Simulation summary

Be₄P₂Te (No. 119) by diffusion Monte Carlo on cohesion (with LDA's fixed nodes, against r2SCAN+rVV10) -> DMC correction to the cohesive energy -0.34 eV per atom
PmTaBr8 (P2/c) by r2SCAN+rVV10 -> crystallographic density D_x 4.75 g cm⁻³, E_hull (compound itself excluded from the hull) 42 meV/atom
AcCoNi₄ (No. 187), (11-20)-oriented surface by PBEsol -> work function φ 3.8 eV
CsPaSe₃ (No. 194) by HSEsol -> formation enthalpy -1.5 eV per atom
Al₄Si₃ (No. 51) by r2SCAN -> cell volume per atom 18 Å3/atom
TaSi (No. 8) by r2SCAN -> cell volume per atom 15 Å3/atom
TmPtScO₅ (No. 8) by r2SCAN (remark: 4f moments left out) -> net magnetic moment μ 0.0 Bohr magnetons per atom
BaZn4O5 (Pca21) by r2SCAN -> formation enthalpy -1.8 eV per atom
MnAlSi (No. 43) by r2SCAN -> cell volume per atom 12 Å3/atom
BaFe₂TiO₆ (No. 8) by r2SCAN+U (remark: the magnetic order is undecided) -> net magnetic moment μ 0.2 Bohr magnetons per atom
chalcopyrite CuGaS2 (I-42d), (102) surface by r2SCAN -> surface formation energy 0.6 J/m²
VSbF₈ (No. 44) by r2SCAN+rVV10 -> formation enthalpy -2.7 eV per atom